Computed values

Compound; System; Functional; Remark; E(adsorbate/surface) − E(surface) − ½E(Al2Cl6) [eV]
AlCl3 adsorbed on TiN(111) terminated by a NH monolayer that continues the N sublattice; adsorbed as the whole molecule, 1.08 per square nanometre; r2SCAN+rVV10; "not checked against measurements; an idealized termination; a bond of the surface opens"; -1.65